Calculated properties

Crystal, Space group, Case, Theory, Specific surface energy [J/m^2]
Sr2Ta4H13, F-43m, (110) surface, DFT-r2SCAN, 0.92
YZnON, "P3m1, No. 156", (01-12) surface, DFT-r2SCAN, 1.07
YMgCu4, "Cmmm, No. 65", (131) surface, DFT-r2SCAN, 1.33
TiCoPd2, "P4mm, No. 99", (113) surface, DFT-PBEsol, 2.17
SrTcO3, "Pnma, No. 62", (100) surface, DFT-r2SCAN, 1.56
TmFePd6, "P4/mmm, No. 123", (100) surface, DFT-r2SCAN, 1.75
ThC, Cmcm, (021) surface, DFT-r2SCAN, 1.23
FeNiIr2, I-4m2, (111) surface, DFT-r2SCAN, 2.45
Co3Ru, "P-6m2, No. 187", (10-12) surface, DFT-r2SCAN, 2.40
Ti2TaO6, "C2/m, No. 12", (100) surface, r2SCAN+U, 1.26
NbNiSi, "Pnma, No. 62", "(013) surface, no spin", DFT-r2SCAN, 2.59
ZrNb3Fe8, "P3m1, No. 156", (10-10) surface, DFT-PBEsol, 2.99